Calculated properties

Calculations on Rh at the Si position (RhSi) in zinc-blende GeSi (ordered model, neutral, 1 unpaired electron, 1e20 defects/cm³) with HSE06 (partly with r2SCAN force constants) + T-matrix and Boltzmann transport (remark: the same calculation in r2SCAN missed its lab check; leaves out scattering by the defect's spin or reorientation; rough, as its electronic state depends on the k-points; the real, disordered material conducts heat much less well) yield a phonon thermal conductivity degradation (T = 300 K) of 80 % and a Δ(1/κ) at 300 K of 31 m K/kW.
With r2SCAN + T-matrix and Boltzmann transport, we obtain for La on B's site in BN in F-43m (charge +2, no free-carrier scattering, 1e20 defects/cm³) (remark: this method missed its lab check on dopants that give free carriers; the defect's scattering is probably a little low) a phonon thermal conductivity degradation (T = 300 K) of 70 % and a Δ(1/κ) at 300 K of 2.9 m K/kW.
Calculations on W at the C position (WC) in 4H-SiC (4H polytype, hexagonal (h) C site, charge +3, 1 unpaired electron, W relaxed off the site, like an interstitial beside a vacancy, no free-carrier scattering, 1e20 defects/cm³, averaged over directions) with PBEsol (partly with r2SCAN force constants) + T-matrix and Boltzmann transport (remark: the same calculation in r2SCAN missed its lab check on dopants that give free carriers; the defect's scattering is probably a little low; leaves out scattering by the defect's spin or reorientation; from a small supercell, whose images affect the defect strongly) yield a phonon thermal conductivity degradation (T = 300 K) of 81 % and a Δ(1/κ) at 300 K of 10 m K/kW.
With r2SCAN + T-matrix and Boltzmann transport, we obtain for the zinc monovacancy (V_Zn) in sphalerite ZnTe (charge -2, no free-carrier scattering, 1e20 defects/cm³) (remark: this method missed its lab check on dopants that give free carriers; the defect's scattering is probably a little low; a lower structure may have been missed; this charge state may not be the stable one) a phonon thermal conductivity degradation (T = 300 K) of 44 % and a Δ(1/κ) at 300 K of 43 m K/kW.
Calculations on substitutional K (KSi) in c-Si (neutral, 1 unpaired electron, K relaxed off the site, 1e20 defects/cm³) with PBEsol (partly with r2SCAN force constants) + T-matrix and Boltzmann transport (remark: the same calculation in r2SCAN missed its lab check; leaves out scattering by the defect's spin or reorientation; from a small supercell, whose images affect the defect strongly; rough, as an atom is too loosely held to be harmonic; rough, as it relaxed to another structure than r2SCAN's; that move may be an artifact of one k-point; sensitive to a small gap between the defect's levels) yield a phonon thermal conductivity degradation (T = 300 K) of 71 %.